Computed values

1. rhombohedral NiPd2Pt2 [R-3m]: r2SCAN abs(m_spin) on Ni (SOC) 1.13 μ_B, abs(m_spin) on Pd (SOC) 0.33 μ_B, abs(m_spin) on Pt (SOC) 0.27 μ_B, spin contribution to the total magnetic moment with SOC 2.23 μB per formula unit
2. orthorhombic ordered Hf0.25Ti0.75In [Pmma]: r2SCAN abs(m_spin) on Ti (SOC) 0.92 μ_B
3. rhombohedral RbCeIn2I6 [R3]: r²SCAN+U abs(m_spin) on Ce (SOC) 1.02 μ_B, spin contribution to the total magnetic moment with SOC 0.99 μB per formula unit
4. cubic Fr2NaPuAt6 [Fm-3m]: r²SCAN+rVV10 abs(m_spin) on Pu (SOC) 4.82 μ_B, spin contribution to the total magnetic moment with SOC 4.91 μB per formula unit
5. monoclinic Ag2SnF7 [C2/c]: r2SCAN abs(m_spin) on Ag (SOC) 0.33 μ_B, spin contribution to the total magnetic moment with SOC 0.99 μB per formula unit
6. cubic Ra2CrUO6 [Fm-3m]: r²SCAN+U abs(m_spin) on Cr (SOC) 2.50 μ_B, abs(m_spin) on U (SOC) 0.82 μ_B, spin contribution to the total magnetic moment with SOC 2.05 μB per formula unit
7. monoclinic Cs2Ce2NpS6 [C2/m]: r²SCAN+rVV10 abs(m_spin) on Ce (SOC) 0.93 μ_B, abs(m_spin) on Np (SOC) 2.85 μ_B, spin contribution to the total magnetic moment with SOC 4.85 μB per formula unit
8. monoclinic Tl3CrU2S6 [C2/m]: r²SCAN+rVV10 abs(m_spin) on Cr (SOC) 3.47 μ_B, abs(m_spin) on U (SOC) 2.05 μ_B, spin contribution to the total magnetic moment with SOC 8.74 μB per formula unit
9. tetragonal BiNpTe [P4/nmm]: r²SCAN+rVV10 abs(m_spin) on Np (SOC) 3.74 μ_B
10. Ni2RhPt8 [C2/m]: r2SCAN abs(m_spin) on Ni (SOC) 1.06 μ_B, abs(m_spin) on Rh (SOC) 0.72 μ_B, abs(m_spin) on Pt (SOC) 0.29 μ_B, spin contribution to the total magnetic moment with SOC 4.92 μB per formula unit
11. orthorhombic Hf2TiIn3 [Cmmm]: r2SCAN abs(m_spin) on Ti (SOC) 0.99 μ_B
12. RaMn2Cm2O7 [I4/mmm]: r²SCAN+U abs(m_spin) on Mn (SOC) 3.50 μ_B, Cm spin moment magnitude (with SOC) 6.10 μ_B
13. trigonal HfTaMn4 [P-3m1]: r2SCAN abs(m_spin) on Hf (SOC) 0.16 μ_B
14. K3ScNp2Te6 [C2/m]: r²SCAN+rVV10 abs(m_spin) on Np (SOC) 3.70 μ_B
15. Sr2Ni3IrAs4 [P-4m2]: r2SCAN abs(m_spin) on Ir (SOC) 0.23 μ_B
16. monoclinic Na3Tl3FeBr8 [C2/m]: r²SCAN+U+rVV10 abs(m_spin) on Fe (SOC) 3.67 μ_B